Computed values

Q: What does DFT-PBEsol give for the point defect P$_{\mathrm{Te}}$ (site 1 of 2) in Pd$_{13}$Te$_{3}$ in Fd-3m (1 in 6)?
A: The DOS within ~0.4 eV of E$_{F}$ is 0.614 states/eV per atom.

Q: What does DFT-PBEsol give for a neutral Zr vacancy in Zr4TaN4 in I4/m (36-atom cell, from the pure elements)?
A: The energy of formation is 4.14 eV.

Q: What does DFT-HSE06 give for Pb8Sn2Se3S3Te4 in Amm2 (remark: doubtful: it includes the strain energy of another functional's geometry)?
A: The ΔE$_{mix}$ vs. I4mm Pb$_{4}$SnSe$_{3}$Te$_{2}$ and I4mm Pb$_{4}$SnS$_{3}$Te$_{2}$ is 8.193 meV/atom.

Q: What does DFT-PBEsol give for the point defect Zn$_{\mathrm{Al}}$ in Ni$_{5}$Al$_{2}$Ge in C2/m (1 in 8)?
A: The substitution energy E$_{sub}$ is 0.61 eV.